{"compound": "elementary step cyclo[CCH2CHCHCCH2CHCH]* → cyclo[CCH2CHCHCCHCHCH]* + H* on the Rh(100) surface", "method": "rev-vdW-DF2", "remark": "this method missed its lab check", "activation barrier from the adsorbed reactant [eV]": 0.54}
{"compound": "reaction MoHCp(CO)3* → MoH(CO)3* + (Cp)* on Mo(110) precovered with 1.7 (Cp) per nm²", "system": "surface cell area 1.75 nm²", "method": "RPBE//rev-vdW-DF2", "remark": "an adsorbed state may be short-lived; it may split as it lands; only an estimate, as no saddle converged", "activation barrier from the adsorbed reactant [eV]": 3.44}
{"compound": "elementary step cyclo[CCH(O)CH2CH2CHCHCH2CH2]* → cyclo[CCH(O)CH2CH2CCHCH2CH2]* + H* on the Ir(100) surface", "method": "rev-vdW-DF2", "remark": "this method missed its lab check", "activation barrier from the adsorbed reactant [eV]": 0.09}